Crystal  Space group  measured  Method  Result
K2MnV2O7  P-421m  -  r²SCAN+U and HSE06  clamped-ion dielectric permittivity ε(∞) 2.89; ionic dielectric constant ε_ion 3.80; n 1.70; birefringence 0.158; sub-bandgap reflectance 0.067; electronic part of the polarisability (αel) 18.9 Å³ per formula unit
RbPd2F5  Imma  -  r²SCAN and HSE06  clamped-ion dielectric permittivity ε(∞) 2.81; ionic dielectric constant ε_ion 3.51; n 1.67; birefringence 0.078; sub-bandgap reflectance 0.064; electronic part of the polarisability (αel) 11.7 Å³ per formula unit
calcium thiocyanate  No. 15  -  DFT-r2SCAN  clamped-ion dielectric permittivity ε(∞) 3.51; ionic dielectric constant ε_ion 3.99; n 1.87; birefringence 0.337; sub-bandgap reflectance 0.092; electronic part of the polarisability (αel) 13.2 Å³ per formula unit
Na2Li2B2O5  No. 63  -  DFT-r2SCAN  clamped-ion dielectric permittivity ε(∞) 2.44; ionic dielectric constant ε_ion 3.93; n 1.56; birefringence 0.094; sub-bandgap reflectance 0.048; electronic part of the polarisability (αel) 8.44 Å³ per formula unit
Mo2TeSe3  No. 187  -  DFT-HSE06  clamped-ion dielectric permittivity ε(∞) 13.5; n 3.68; birefringence 1.465; sub-bandgap reflectance 0.328; electronic part of the polarisability (αel) 25.2 Å³ per formula unit
YBiO4  No. 15  -  DFT-HSE06  clamped-ion dielectric permittivity ε(∞) 4.82; n 2.20; birefringence 0.170; sub-bandgap reflectance 0.140; electronic part of the polarisability (αel) 10.6 Å³ per formula unit
SrAgZnF6  No. 15  -  r²SCAN and HSE06  clamped-ion dielectric permittivity ε(∞) 2.32; ionic dielectric constant ε_ion 7.05; n 1.52; birefringence 0.145; sub-bandgap reflectance 0.043; electronic part of the polarisability (αel) 10.1 Å³ per formula unit
high-temperature monoclinic bismuth orthophosphate  -  -  DFT-r2SCAN  clamped-ion dielectric permittivity ε(∞) 3.79; ionic dielectric constant ε_ion 18.7; n 1.95; birefringence 0.118; sub-bandgap reflectance 0.103; electronic part of the polarisability (αel) 9.37 Å³ per formula unit
CH3O3PSn  P21/c  -  r²SCAN and r²SCAN+rVV10  clamped-ion dielectric permittivity ε(∞) 3.04; ionic dielectric constant ε_ion 3.06; n 1.74; birefringence 0.064; sub-bandgap reflectance 0.073; electronic part of the polarisability (αel) 10.7 Å³ per formula unit
Pb(AsF6)F  No. 2  -  r²SCAN and r²SCAN+rVV10  clamped-ion dielectric permittivity ε(∞) 2.61; ionic dielectric constant ε_ion 14.0; n 1.62; birefringence 0.035; sub-bandgap reflectance 0.055; electronic part of the polarisability (αel) 9.52 Å³ per formula unit
Ba2BiCoO5  No. 36  -  DFT-HSE06  clamped-ion dielectric permittivity ε(∞) 4.60; n 2.14; birefringence 0.188; sub-bandgap reflectance 0.132; electronic part of the polarisability (αel) 20.4 Å³ per formula unit
SrMg2O3  Immm  -  DFT-r2SCAN  clamped-ion dielectric permittivity ε(∞) 3.27; ionic dielectric constant ε_ion 10.9; n 1.81; birefringence 0.038; sub-bandgap reflectance 0.083; electronic part of the polarisability (αel) 7.54 Å³ per formula unit
YCuS2  P212121  -  DFT-HSE06  clamped-ion dielectric permittivity ε(∞) 6.81; n 2.61; birefringence 0.146; sub-bandgap reflectance 0.199; electronic part of the polarisability (αel) 12.6 Å³ per formula unit
InRhO3  No. 62  -  DFT-r2SCAN  clamped-ion dielectric permittivity ε(∞) 8.55; ionic dielectric constant ε_ion 12.5; n 2.92; birefringence 0.068; sub-bandgap reflectance 0.240; electronic part of the polarisability (αel) 9.43 Å³ per formula unit
Sr2WO5  No. 62  -  DFT-HSE06  clamped-ion dielectric permittivity ε(∞) 3.89; n 1.97; birefringence 0.063; sub-bandgap reflectance 0.107; electronic part of the polarisability (αel) 12.8 Å³ per formula unit
NaAl(PO4)F  No. 15  -  DFT-r2SCAN  clamped-ion dielectric permittivity ε(∞) 2.47; ionic dielectric constant ε_ion 4.59; n 1.57; birefringence 0.023; sub-bandgap reflectance 0.049; electronic part of the polarisability (αel) 6.42 Å³ per formula unit
α-trilithium nitride  -  refractive index = 2.12 (at 589 nm, only one index listed)  DFT-HSE06  clamped-ion dielectric permittivity ε(∞) 4.72; n 2.17; birefringence 0.051; sub-bandgap reflectance 0.136; electronic part of the polarisability (αel) 5.75 Å³ per formula unit
indium orthoniobate  No. 65  -  DFT-HSE06  clamped-ion dielectric permittivity ε(∞) 4.66; n 2.16; birefringence 0.334; sub-bandgap reflectance 0.135; electronic part of the polarisability (αel) 9.73 Å³ per formula unit
Bi12FeO20  No. 23  -  DFT-HSE06  clamped-ion dielectric permittivity ε(∞) 5.64; n 2.37; birefringence 0.045; sub-bandgap reflectance 0.166; electronic part of the polarisability (αel) 77.0 Å³ per formula unit
NaCrF6  Pnma  -  DFT-HSE06  clamped-ion dielectric permittivity ε(∞) 2.33; n 1.53; birefringence 0.025; sub-bandgap reflectance 0.044; electronic part of the polarisability (αel) 7.67 Å³ per formula unit
YZnAsO  P4/nmm  -  DFT-r2SCAN  clamped-ion dielectric permittivity ε(∞) 8.85; ionic dielectric constant ε_ion 16.5; n 2.97; birefringence 0.443; sub-bandgap reflectance 0.247; electronic part of the polarisability (αel) 11.9 Å³ per formula unit
CaMg2F6  No. 12  CaMg2F6 (phase not stated): refractive index = 1.405 (at 589 nm, least principal value)  DFT-HSE06  clamped-ion dielectric permittivity ε(∞) 1.89; n 1.37; birefringence 0.016; sub-bandgap reflectance 0.025; electronic part of the polarisability (αel) 6.39 Å³ per formula unit
cubic cesium strontium chloride  -  -  r²SCAN and r²SCAN+rVV10  clamped-ion dielectric permittivity ε(∞) 2.48; n 1.58; birefringence 0.000; sub-bandgap reflectance 0.050; electronic part of the polarisability (αel) 14.0 Å³ per formula unit; frequency of the highest polar LO mode 290 cm⁻¹
ScPSe2S2  No. 2  -  DFT-HSE06  clamped-ion dielectric permittivity ε(∞) 5.73; n 2.39; birefringence 0.476; sub-bandgap reflectance 0.169; electronic part of the polarisability (αel) 21.0 Å³ per formula unit